First-principles data

We ran r2SCAN+U on AgNiInF6 [P-31c] (at 300 K) and found that its median free path of the heat carriers is 6.7 nm, its median group speed of heat-conducting phonon modes is 1.6 km/s and its median heat-carrier lifetime is 3.9 ps. We ran r2SCAN meta-GGA on Ta3B4 [Immm, #71] and found that its superconducting gap parameter Δ is 0.046 meV, its London magnetic penetration depth is 38 nm, its coherence length ξ is 2600 nm, its Sommerfeld constant γ including the electron-phonon factor (1 + λ) is 5.4 mJ/(K² mol of formula units), its Fermi-level density of states g(E_F) summed over spin is 0.24 per eV per atom and its ω_p is 6.1 eV. When Sr2MnPdO6 [R-3] is calculated with r2SCAN+U, the vibrational free energy at 50 K is 56 meV per atom, the vibrational free energy at 100 K is 55 meV per atom, the vibrational free energy at 200 K is 44 meV per atom, the vibrational free energy at 298 K is 25 meV per atom, the vibrational free energy at 600 K is -70 meV per atom and the vibrational free energy at 1000 K is -254 meV per atom. When ordered MgTe0.8Se0.2 [P3m1, #156] is calculated with r2SCAN+rVV10, the constant-volume specific heat (Cv, 298 K) is 0.328 J g⁻¹ K⁻¹. When mobile holes (h⁺) in Zn3SeS2 [Cc, #9] is calculated with r2SCAN+SOC, the thermopower S with 1e+18 carriers/cm³ at room temperature is 526 uV/K, the thermopower S with 1e+19 carriers/cm³ at room temperature is 332 uV/K, the thermopower S with 1e+20 carriers/cm³ at room temperature is 164 uV/K and the thermopower S with 1e+21 carriers/cm³ at room temperature is 66 uV/K. When mobile holes (h⁺) in As2Se3 [C2/m, #12] is calculated with r2SCAN+SOC (remark: The undoped crystal's own electrons and holes change the coefficient by 10 μV/K or more up to 10¹⁸ per cm³ at 600 K and up to 10¹⁹ at 900 K, and the second set's often at heavier doping and lower temperature too. Those values, of which some even have their sign reversed, hang on the gap, and on giving electrons and holes the same relaxation time. r2SCAN usually makes a gap too narrow. HSE06 gives these bands a gap of 1.03 eV), the thermopower S with 1e+18 carriers/cm³ at 600 K is 651 uV/K, the thermopower S with 1e+19 carriers/cm³ at 600 K is 495 uV/K, the thermopower S with 1e+20 carriers/cm³ at 600 K is 298 uV/K and the thermopower S with 1e+21 carriers/cm³ at 600 K is 110 uV/K. When DyAsSe [Pnma] is calculated with r2SCAN meta-GGA (remark: may be too low, without LO-TO splitting), the frequency of the highest phonon mode is 229 cm^-1. When CaSb2O4 [C2/m, #12] is calculated with r2SCAN and r2SCAN+rVV10, the ε_s is 13.8.